Computed values

Calculations on Ru_Al at the (112)[1-10] symmetric tilt grain boundary in θ-CuAl2 (solute at the Al site with the most free volume, 1 atom per 0.83 nm²) with DFT (r2SCAN) (remark: not checked against measurements; a lower, rearranged form isn't counted) yield an E_seg relative to a substitutional site in bulk CuAl2 (negative if bound) of -0.53 eV.